DFT results

Within r2SCAN meta-GGA, an In atom (neighbours O at 2.09, 2.10, 2.13, 2.19 and 2.21 Å; H at 2.23 Å; nearest metal Ga at 2.95 Å; 2.23 Å from the defect) at an O vacancy holding two H (charge +1; as two H on metals; the missing O was bonded to 2 In, 1 Ga and 1 Zn; nearest metals Ga at 1.7 Å, Zn at 2.0 Å, In at 2.6 Å, In at 2.9 Å and Ga at 3.1 Å) in a-InGaZnO4 at a low density of 5.53 g/cm³ (remark: a learned potential made the glass; the structure isn't a minimum in HSE06; this method's Ga and In couplings were 30 to 70% too small in two measured radicals; the isotropic part lacks core polarization; this form is never the stable one in HSE06) is found to have an isotropic hyperfine constant A_iso of ¹¹⁵In of -37.7 MHz, a ¹¹⁵In A-tensor principal value (smallest by absolute value) of -25.9 MHz, an A_mid(¹¹⁵In) (hyperfine principal value of intermediate magnitude) of -40.4 MHz and a principal hyperfine parameter Aii of ¹¹⁵In (largest in magnitude) of -46.8 MHz.